First-principles data

p(2×2)-O/Ir(111) (0.25 ML, fcc hollow), surface Ir atom (bonded to 9 Ir, and to N of the adsorbate; 1.2 Å below the adsorbate-free surface's top heavy atom) beside intact adsorbed benzotriazole, coverage 0.98 per nm² | RPBE ΔSCF on r2SCAN+rVV10 geometries (remark: its lab check passed, but had no case like this) | core-level Ir 4f7/2 binding energy (from the Fermi level, calibrated to one measured line): 60.63 eV | core-level Ir 4f7/2 binding-energy shift (relative to the substrate's own line): -0.18 eV